calcium rhodium gallium silicide (CaRh<sub>2</sub>GaSi) [I4mm, No. 107], pressure: 5 GPa
functional: OFR2
density of electronic states g(E) within roughly 0.2 eV on either side of the Fermi level: 0.408 states/eV per atom

BaCrF6 [R-3m], at 12 GPa
functional: WC
density of electronic states g(E) within roughly 0.2 eV on either side of the Fermi level: 0.858 states/eV per atom
spin polarization near E<sub>F</sub>: 100 %
maximum local spin moment: 1.841 μB

Zr3VIn2C2 [P3m1]
functional: LDA
density of electronic states g(E) within roughly 0.2 eV on either side of the Fermi level: 0.404 states/eV per atom

Ta3W [P4/mmm]
functional: HSE
density of electronic states g(E) within roughly 0.2 eV on either side of the Fermi level: 0.797 states/eV per atom
average v<sub>F</sub>: 7.417 10⁵ m/s

Mg3Y3RhSi2 [P-62m]
functional: r²SCAN
density of electronic states g(E) within roughly 0.2 eV on either side of the Fermi level: 0.459 states/eV per atom

PbGeP2 [I-42d]
functional: LDA
density of electronic states g(E) within roughly 0.2 eV on either side of the Fermi level: 0.043 states/eV per atom

Nb-Au-In compound NbAuIn<sub>2</sub> [P4/mmm, No. 123], fixed NbCuIn<sub>2</sub> cell
functional: HSE
density of electronic states g(E) within roughly 0.2 eV on either side of the Fermi level: 0.203 states/eV per atom
average v<sub>F</sub>: 7.577 10⁵ m/s

Ge<sub>3</sub>Si<sub>2</sub>C [P3m1, No. 156], +0.5% equibiaxial strain in (10-10)
functional: LDA
density of electronic states g(E) within roughly 0.2 eV on either side of the Fermi level: 0.099 states/eV per atom
E<sub>strained</sub> − E<sub>unstrained</sub>: 0.505 meV per atom
half-trace of the in-plane stress tensor (compression negative): 1.036 GPa

Y2TeS [P63/mmc]
functional: BEEF-vdW
density of electronic states g(E) within roughly 0.2 eV on either side of the Fermi level: 0.296 states/eV per atom

V-Rh compound VRh [P4/mmm, No. 123], fixed VPt cell
functional: r²SCAN
density of electronic states g(E) within roughly 0.2 eV on either side of the Fermi level: 1.159 states/eV per atom
average v<sub>F</sub>: 4.466 10⁵ m/s
maximum local spin moment: 0.048 μB

Sn3Se4Te2 [P-3m1]
functional: HSE
density of electronic states g(E) within roughly 0.2 eV on either side of the Fermi level: 0.090 states/eV per atom

manganese silver gold sulfide (MnAg<sub>2</sub>AuS<sub>4</sub>) [I-42m, No. 121], (001) plane strained biaxially by +1%, remaining dimensions unchanged
functional: GGA-PBEsol
density of electronic states g(E) within roughly 0.2 eV on either side of the Fermi level: 0.390 states/eV per atom
spin polarization near E<sub>F</sub>: 68.79 %
maximum local spin moment: 2.054 μB
E<sub>strained</sub> − E<sub>unstrained</sub>: 2.065 meV per atom
half-trace of the in-plane stress tensor (compression negative): 1.575 GPa

MnTiBaSb<sub>2</sub>O [Pmmm, No. 47]
functional: GGA-PBEsol
density of electronic states g(E) within roughly 0.2 eV on either side of the Fermi level: 0.484 states/eV per atom
spin polarization near E<sub>F</sub>: 10.12 %
isotropic shear modulus μ (Hill approximation): 33.58 GPa
Young's modulus (Voigt–Reuss–Hill average): 86.54 GPa
maximum local spin moment: 3.038 μB
Poisson's ratio (Voigt–Reuss–Hill average): 0.289

W-Cu-Al compound WCuAl<sub>2</sub> [I4/mmm, No. 139]
functional: r²SCAN
density of electronic states g(E) within roughly 0.2 eV on either side of the Fermi level: 0.969 states/eV per atom
average v<sub>F</sub>: 2.291 10⁵ m/s

ZrRhPtAu [Pmmm]
functional: GGA-PBEsol
density of electronic states g(E) within roughly 0.2 eV on either side of the Fermi level: 0.113 states/eV per atom

strontium ruthenium nickel silicide (SrRuNiSi<sub>2</sub>) [I-4m2, No. 119]
functional: LDA
density of electronic states g(E) within roughly 0.2 eV on either side of the Fermi level: 0.401 states/eV per atom

Zr-Sn compound Zr<sub>2</sub>Sn [I4/mcm, No. 140]
functional: r²SCAN
density of electronic states g(E) within roughly 0.2 eV on either side of the Fermi level: 0.449 states/eV per atom

AlRuBiLaO<sub>6</sub> [R3, No. 146], pressure: 12 GPa
functional: r²SCAN+D3(BJ)
density of electronic states g(E) within roughly 0.2 eV on either side of the Fermi level: 0.384 states/eV per atom
spin polarization near E<sub>F</sub>: -99.81 %
maximum local spin moment: 0.630 μB

V-Mn-Ir-Ni compound VMnIrNi [Pmmm, No. 47], [100] axis strained by +2%, remaining dimensions unchanged
functional: optB88-vdW
remark: doubtful
density of electronic states g(E) within roughly 0.2 eV on either side of the Fermi level: 0.998 states/eV per atom
average v<sub>F</sub>: 2.850 10⁵ m/s
spin polarization near E<sub>F</sub>: -4.44 %
maximum local spin moment: 2.553 μB

La-Pd-Pt compound LaPdPt<sub>4</sub> [Cmmm, No. 65]
functional: GGA-PBEsol
density of electronic states g(E) within roughly 0.2 eV on either side of the Fermi level: 0.752 states/eV per atom
isotropic shear modulus μ (Hill approximation): 77.27 GPa
Young's modulus (Voigt–Reuss–Hill average): 204.2 GPa
Poisson's ratio (Voigt–Reuss–Hill average): 0.321
speed of sound (longitudinal, polycrystalline): 4.341 km s⁻¹
S-wave velocity of the polycrystalline material: 2.227 km s⁻¹

titanium molybdenum germanide (Ti<sub>3</sub>MoGe<sub>2</sub>) [P-3m1, No. 164]
functional: vdW-DF-cx
density of electronic states g(E) within roughly 0.2 eV on either side of the Fermi level: 0.744 states/eV per atom

CrB-type NbB [Cmcm, No. 63], -0.8% equibiaxial strain in (001)
functional: LDA
density of electronic states g(E) within roughly 0.2 eV on either side of the Fermi level: 0.237 states/eV per atom
average v<sub>F</sub>: 5.943 10⁵ m/s

tantalum tungsten molybdenum phosphide (TaWMoP<sub>3</sub>) [R3, No. 146]
functional: LAK
density of electronic states g(E) within roughly 0.2 eV on either side of the Fermi level: 0.492 states/eV per atom

Ti-Zr-Mo-Ir compound TiZrMoIr [F-43m, No. 216], fixed TiTaMoIr cell
functional: LDA
density of electronic states g(E) within roughly 0.2 eV on either side of the Fermi level: 0.770 states/eV per atom
average v<sub>F</sub>: 3.841 10⁵ m/s

tin silicide (SnSi<sub>3</sub>) [P-6m2, No. 187], +1% [0001] uniaxial strain
functional: GGA-PBEsol
density of electronic states g(E) within roughly 0.2 eV on either side of the Fermi level: 0.125 states/eV per atom
E<sub>strained</sub> − E<sub>unstrained</sub>: 1.100 meV per atom
uniaxial stress σ (positive in tension): 1.495 GPa

Zn-Pd-Cu compound ZnPd<sub>2</sub>Cu [Fm-3m, No. 225], fixed MgPd<sub>2</sub>Cu cell
functional: MS0
density of electronic states g(E) within roughly 0.2 eV on either side of the Fermi level: 0.174 states/eV per atom
average v<sub>F</sub>: 9.572 10⁵ m/s

Ir-Pt compound IrPt [R-3m, No. 166]
functional: TM
density of electronic states g(E) within roughly 0.2 eV on either side of the Fermi level: 1.306 states/eV per atom
average v<sub>F</sub>: 4.895 10⁵ m/s

lutetium indium nitride (Lu<sub>3</sub>InN) [Pm-3m, No. 221], fixed Sc<sub>3</sub>InN cell
functional: HSE
density of electronic states g(E) within roughly 0.2 eV on either side of the Fermi level: 0.267 states/eV per atom

Hf-Ti-Mo-Ni compound HfTiMoNi [F-43m, No. 216]
functional: r²SCAN
density of electronic states g(E) within roughly 0.2 eV on either side of the Fermi level: 0.477 states/eV per atom
average v<sub>F</sub>: 3.489 10⁵ m/s
polarization-averaged intraband plasma energy: 3.314 eV
bulk resistivity × MFP, directional mean: 17.70 10⁻¹⁶ Ω m²

La-Pd-Sn compound LaPdSn [P-62m, No. 189], +4.5% [11-20] uniaxial strain
functional: LDA
density of electronic states g(E) within roughly 0.2 eV on either side of the Fermi level: 0.307 states/eV per atom

CrB-type YSi [Cmcm]
functional: GGA-PBEsol
density of electronic states g(E) within roughly 0.2 eV on either side of the Fermi level: 0.532 states/eV per atom
average v<sub>F</sub>: 4.216 10⁵ m/s
polarization-averaged intraband plasma energy: 3.719 eV
bulk resistivity × MFP, directional mean: 17.09 10⁻¹⁶ Ω m²

Hf-Pd-Ni-Ga compound HfPdNiGa [F-43m, No. 216]
functional: GGA-PBEsol
density of electronic states g(E) within roughly 0.2 eV on either side of the Fermi level: 0.635 states/eV per atom
average v<sub>F</sub>: 3.979 10⁵ m/s